DFT results

Al2O3(100) (β-gallia type)–Os(0001) interface; r²SCAN+rVV10 (remark: this method failed a lab check: a work of adhesion's change between two substrates); interface separation energy: 0.76 J m-2; work of adhesion (capped at twice the metal surface energy): 0.76 J m-2; Young contact angle θY: 142 deg
interface of β-Ga1.5Al0.5O3 with β-Ga1.25Al0.75O3, strained to β-Al1.25In0.25Ga0.5O3 (001); a dielectric-dependent hybrid with spin–orbit coupling; barrier height for electrons going from the first layer to the second layer: 0.235 eV; computed band gap Eg of the first layer: 5.545 eV; computed band gap Eg of the second layer: 5.865 eV
tetragonal K2PtCl4(111)/tetragonal BiOBr(001) heterojunction; r²SCAN+rVV10 with HSE06 band edges; barrier height for holes going from the film to the substrate: 1.51 eV
Re3B/Si(110); r²SCAN with HSE06 band edges (remark: this method failed its lab check); electron barrier height: 0.56 eV; hole barrier height: 0.56 eV
fcc Rh(111) grown on tetragonal HfO2(101); r²SCAN+rVV10; shortest nearest-neighbor distance across the interface: 2.07 Å; dipole potential step across the interface: 0.21 eV
C2/m Ga2O3(100) on I41/amd ScPO4(110); r²SCAN+rVV10 with HSE06 band edges; barrier height for holes going from the film to the substrate: 1.05 eV; barrier height for electrons going from the substrate to the film: -1.49 eV
hexagonal Cd(0001) grown on hexagonal Hf5Al3N(0001); r²SCAN+rVV10; work of separation per unit area: 2.43 J m-2; shortest nearest-neighbor distance across the interface: 2.57 Å; work function of the film minus that of the substrate: 0.80 eV
monoclinic PbTi3O7(100) grown on cubic SiGe(110); r²SCAN+rVV10; work of separation per unit area: 1.48 J m-2; shortest nearest-neighbor distance across the interface: 1.64 Å; dipole potential step across the interface: -1.27 eV
scheelite-type ZrGeO4(001)/cubic CaTe(100) heterojunction; r²SCAN+rVV10 with HSE06 band edges; barrier height for holes going from the film to the substrate: -4.01 eV; barrier height for electrons going from the substrate to the film: -0.21 eV
hexagonal LiO(11-20) grown on half-Heusler TmNiSb(110); r²SCAN+rVV10; work of separation per unit area: 3.81 J m-2; shortest nearest-neighbor distance across the interface: 2.04 Å; dipole potential step across the interface: -1.13 eV
hexagonal Si3N4(0001) covered by fcc Cu(111); r²SCAN+rVV10 with HSE06 band edges (remark: this method failed a lab check: a barrier's change between two metals on one substrate); electron barrier height: 4.22 eV; hole barrier height: 1.57 eV
amorphous Ge0.9Si0.1O2 on Ge; r²SCAN with hybrid band edges (remark: a learned potential made the glass; this method failed its lab check); conduction band offset (insulator minus the semiconductor): 1.56 eV; valence band offset (barrier for holes from the semiconductor into the insulator): 5.084 eV
CoAl/GaP(100); r²SCAN; interfacial energy: 1.24 J m-2
Pnnm NiSb2(010) on Fd-3m Ag2MoO4(110); r²SCAN+rVV10 (remark: this method failed a lab check: work of separation); work of separation per unit area: 1.15 J m-2
Si covered by a-Hf0.9Zr0.1O1.71N0.19; dielectric-dependent PBE0 (remark: a learned potential made the glass; this method failed its lab check); computed Eg (insulator): 5.141 eV
Se in place of Ge or Si at the interface of Ge on Si(001), 1.69×10¹⁴ per cm²; HSE; solute segregation energy ΔE_seg referenced to a bulk-like site in Si: 0.00 eV; solute segregation energy ΔE_seg referenced to a bulk-like site in Ge: -0.11 eV; partitioning energy (bulk Ge minus bulk Si): 0.11 eV
GaN covered by a-Ge0.9Ta0.1O2.05; dielectric-dependent PBE0 (remark: a learned potential made the glass); computed Eg (insulator): 6.635 eV
α-Pt2Si(112) grown on cubic BAs(110); r²SCAN+rVV10; shortest nearest-neighbor distance across the interface: 2.11 Å; dipole potential step across the interface: 0.33 eV
I-42d CaGeN2(001) on Fm-3m NaCl(100); r²SCAN+rVV10 with HSE06 band edges; barrier height for holes going from the film to the substrate: 2.57 eV; barrier height for electrons going from the substrate to the film: -0.10 eV
C2/c Bi2Ti4O11(100) on R-3m Bi2Te2S(0001); r²SCAN+rVV10; work of separation per unit area: 0.17 J m-2; shortest nearest-neighbor distance across the interface: 3.19 Å; dipole potential step across the interface: 0.22 eV
interface of Cd0.375Hg0.625Te with Mg0.6875Hg0.3125Te, strained to Hg0.25Cd0.75Te (001); HSE06 with spin–orbit coupling; barrier height for electrons going from the first layer to the second layer: 0.838 eV; barrier height for holes going from the first layer to the second layer: 0.519 eV; computed band gap Eg of the first layer: 0.210 eV; computed band gap Eg of the second layer: 1.566 eV
Sr/ZnTe(001); r²SCAN; interfacial energy: -4.21 J m-2
cubic KNiF3(110)/cubic GaN(110) heterojunction; r²SCAN+rVV10 with HSE06 band edges; barrier height for holes going from the film to the substrate: -2.30 eV; barrier height for electrons going from the substrate to the film: 0.94 eV
2D heterostructure W0.75Mo0.25S2/WTeSe; r²SCAN+rVV10 with HSE06 band edges; barrier height for electrons going from the bottom layer to the top layer: -0.013 eV
hexagonal BeO(10-10)/rhombohedral CuAlO2(11-20) heterojunction; r²SCAN+rVV10 with HSE06 band edges; barrier height for holes going from the film to the substrate: -3.15 eV; barrier height for electrons going from the substrate to the film: 2.95 eV
Rh(111)–1L Sb2Te3 interface; r²SCAN+rVV10 with HSE06 band edges (remark: this method failed a lab check: a barrier's change between two contacts, against spectra); electron barrier height: -0.144 eV; hole barrier height: 0.878 eV
hexagonal Cd(10-10) grown on PuBr3-type DyCl3(001); r²SCAN+rVV10; shortest nearest-neighbor distance across the interface: 3.10 Å; dipole potential step across the interface: 0.02 eV
perovskite SrBiO3(10-1)/monoclinic BaBiO3(10-1) heterojunction; r²SCAN+rVV10 with HSE06 band edges; barrier height for holes going from the film to the substrate: -0.33 eV; barrier height for electrons going from the substrate to the film: 0.17 eV
1L MoSe2 covered by a-Hf0.9Be0.1O1.9; r²SCAN (remark: a learned potential made the glass; this method failed its lab check); insulator density: 8.677 g cm⁻³; insulator ε∞: 4.066
tetragonal Ga2Te5(101) grown on cubic Ar(111); r²SCAN+rVV10; work of separation per unit area: 0.09 J m-2; shortest nearest-neighbor distance across the interface: 3.76 Å; dipole potential step across the interface: 0.15 eV
crystalline CrNb/a-HfO2, with 7 interfacial O atoms per nm²; r²SCAN with HSE06 band edges (remark: a learned potential made the glass; doubtful); hole barrier height: 3.635 eV
cubic ScAl3(100) grown on tetragonal BaTiO3(100); r²SCAN+rVV10; shortest nearest-neighbor distance across the interface: 2.36 Å; dipole potential step across the interface: -0.70 eV